First-principles data

| formula | space group | method | result |
|---|---|---|---|
| YPt4CuAl2 | #166 | r²SCAN | interband ε2 at 3 eV 10; interband ε2 at 5 eV 6.9 |
| SrCd2Ga2 | #139 | r²SCAN | interband ε2 at 3 eV 14; interband ε2 at 5 eV 4.3 |
| Ca8IrIn2 | #12 | r²SCAN | interband ε2 at 3 eV 6.3; interband ε2 at 5 eV 3.8 |
| SrY2Ga6 | P6/mmm | r²SCAN | interband ε2 at 3 eV 12; interband ε2 at 5 eV 8.2 |
| La2Rh5Ga4 | #69 | r²SCAN | interband ε2 at 3 eV 10; interband ε2 at 5 eV 7.0 |
| Sr2Ni4Ga3Sn | #115 | r²SCAN | interband ε2 at 3 eV 7.6; interband ε2 at 5 eV 5.2 |
| SrPdIn2Ge | #107 | r²SCAN | interband ε2 at 3 eV 12; interband ε2 at 5 eV 5.7 |
| La2Pt3GeSi4 | P-4m2 | r²SCAN | interband ε2 at 0.5 eV 67; interband ε2 at 0.75 eV 45; interband ε2 at 1 eV 30; interband ε2 at 1.25 eV 24; interband ε2 at 1.5 eV 19; interband ε2 at 2 eV 19 |
| Nb4Mo3Re | #47 | r²SCAN | interband ε2 at 0.5 eV 45; interband ε2 at 0.75 eV 34; interband ε2 at 1 eV 32; interband ε2 at 1.25 eV 34; interband ε2 at 1.5 eV 28; interband ε2 at 2 eV 20 |
| TaW3 | #65 | r²SCAN | interband ε2 at 0.5 eV 58; interband ε2 at 0.75 eV 36; interband ε2 at 1 eV 35; interband ε2 at 1.25 eV 34; interband ε2 at 1.5 eV 31; interband ε2 at 2 eV 24 |
| Sc3Pd2Ga3 | #189 | r²SCAN | interband ε2 at 3 eV 13; interband ε2 at 5 eV 7.6 |
| NaRhBi | #129 | r²SCAN | interband ε2 at 3 eV 8.7; interband ε2 at 5 eV 6.4 |
| LaNi4B | P6/mmm | r²SCAN | interband ε2 at 3 eV 15; interband ε2 at 5 eV 8.0 |
| Sr2CaMg3Sn4 | #115 | r²SCAN | interband ε2 at 0.5 eV 20; interband ε2 at 0.75 eV 12; interband ε2 at 1 eV 6.5; interband ε2 at 1.25 eV 6.1; interband ε2 at 1.5 eV 8.8; interband ε2 at 2 eV 20 |
| Ba2Cu4Sb3As | #115 | r²SCAN | interband ε2 at 3 eV 15; interband ε2 at 5 eV 7.4 |
| AgSn3Se6 | #146 | r²SCAN+rVV10 | interband ε2 at 0.5 eV 2.0; interband ε2 at 0.75 eV 5.3; interband ε2 at 1 eV 9.5; interband ε2 at 1.25 eV 7.9; interband ε2 at 1.5 eV 6.2; interband ε2 at 2 eV 8.5 |